Computed values

cubic Cd1 Cs1 F6 Li1 Rb1 (space group F-43m) was studied in r²SCAN, where its formation energy from the elements equals -2.57 eV/atom.
Within r²SCAN+D3(BJ), orthorhombic Mg3 O8 V2 (space group Cmce) is found to have a formation energy from the elements of -2.86 eV/atom.
triclinic Ir1 Ni16 Rh1 Ta4 (space group P-1) was studied in PBEsol, where its formation energy from the elements equals -0.27 eV/atom.
orthorhombic In1 O1 Ti3 (space group Cmcm) was studied in SCAN+rVV10 (remark: doubtful: it includes the strain energy of another functional's geometry), where its formation energy from the elements equals -1.35 eV/atom.
orthorhombic C2 Hf1 Si1 Zr3 (space group Cmcm) was studied in PET-MAD-S 1.6 (machine-learned potential), where its formation energy from the elements equals -0.94 eV/atom.
Within optB86b-vdW, tetragonal Ag3 Cu1 (space group P4/mmm) (remark: doubtful: it includes the strain energy of another functional's geometry) is found to have a formation energy from the elements of 0.05 eV/atom.
Within HSE06, Al2SiTe (space group I-42d) is found to have a formation energy from the elements of -0.22 eV/atom.
rhombohedral Ca2 Ga1 Mg3 (space group R-3m) was studied in HSE06, where its formation energy from the elements equals -0.20 eV/atom.
Within PBEsol, TaNbMo10 (space group C2/m) is found to have a formation energy from the elements of -0.07 eV/atom.
monoclinic Mg3 Rh2 Zn4 (space group C2/m) was studied in r²SCAN+SOC (remark: doubtful: it includes the strain energy of another functional's geometry), where its formation energy from the elements equals -0.35 eV/atom.
orthorhombic Br1 Cs1 I2 (space group Pnma) was studied in PBEsol, where its formation energy from the elements equals -1.15 eV/atom.
Within BEEF-vdW, orthorhombic Al5 Ti1 (space group Cmmm) (remark: doubtful: it includes the strain energy of another functional's geometry) is found to have a formation energy from the elements of -0.21 eV/atom.
monoclinic ordered Sn0.8Ge0.2S0.8Se1.2 (space group Cm) was studied in HSE06+D3(BJ) (remark: doubtful: it includes the strain energy of another functional's geometry), where its formation energy from the elements equals -0.44 eV/atom.
orthorhombic ordered In0.4Ga0.2Al0.4As (space group Imm2) was studied in r²SCAN+D4, where its formation energy from the elements equals -0.47 eV/atom.
orthorhombic Ga1 Mg1 Pd1 (space group Pnma) was studied in r²SCAN+SOC (remark: doubtful: it includes the strain energy of another functional's geometry), where its formation energy from the elements equals -0.60 eV/atom.
Ag14MnAu (space group P-1) was studied in r²SCAN, where its formation energy from the elements equals -0.01 eV/atom.
Within PBEsol, tetragonal Au1 Cu1 Ru4 Sc6 (space group I4/mmm) is found to have a formation energy from the elements of -0.59 eV/atom.
monoclinic Ga2 Sc1 Se6 Y3 (space group Cm) was studied in r²SCAN, where its formation energy from the elements equals -1.47 eV/atom.
Within SOGGA, trigonal In1 Mg2 Y3 (space group P-3m1) is found to have a formation energy from the elements of -0.29 eV/atom.
Within PBEsol, monoclinic ordered Y2ZnSn0.5Si0.5N4 (space group Cm) is found to have a formation energy from the elements of -0.94 eV/atom.
Within AM05, HfRe2 (space group P63/mmc) (remark: doubtful: it includes the strain energy of another functional's geometry) is found to have a formation energy from the elements of -0.38 eV/atom.
Within r²SCAN+rVV10, tetragonal Ba1 Cu2 O2 (space group I41/amd) (remark: doubtful: it includes the strain energy of another functional's geometry) is found to have a formation energy from the elements of -1.55 eV/atom.
Within HSE06, trigonal C1 Hf1 N1 Zr1 (space group P3m1) is found to have a formation energy from the elements of -1.47 eV/atom.
CrAsTe (space group Pca21) was studied in PBEsol, where its formation energy from the elements equals -0.10 eV/atom.
Rh21Ni2Pt (space group Immm) was studied in PET-OMat-S (machine-learned potential), where its formation energy from the elements equals 0.02 eV/atom.
Within HSE06, tetragonal Ga2 Y1 Zn2 (space group I4/mmm) (remark: doubtful: it includes the strain energy of another functional's geometry) is found to have a formation energy from the elements of -0.45 eV/atom.
trigonal Cd1 I2 (space group P-3m1) was studied in r²SCAN+D3(BJ), where its formation energy from the elements equals -0.96 eV/atom. When Cd1 I2 (hexagonal) is measured, the formation enthalpy is -203.3 kJ/mol (298 K).
HfZrAl (space group P63/mmc) was studied in PET-OMAD-S (machine-learned potential), where its formation energy from the elements equals -0.32 eV/atom.
hexagonal Au2 In3 Pt1 Y3 (space group P-62m) was studied in r²SCAN+SOC (remark: doubtful: it includes the strain energy of another functional's geometry), where its formation energy from the elements equals -0.99 eV/atom.
Within LDA, tetragonal ordered IrRhZnAl0.5In0.5 (space group P-42m) (remark: doubtful: it includes the strain energy of another functional's geometry) is found to have a formation energy from the elements of -0.46 eV/atom.
tetragonal Cr8 N1 (space group P42/mnm) was studied in LDA (remark: doubtful: it includes the strain energy of another functional's geometry), where its formation energy from the elements equals -0.12 eV/atom.
hexagonal P2 Pd1 W1 (space group P63/mmc) was studied in r²SCAN+SOC (remark: doubtful: it includes the strain energy of another functional's geometry), where its formation energy from the elements equals -0.39 eV/atom.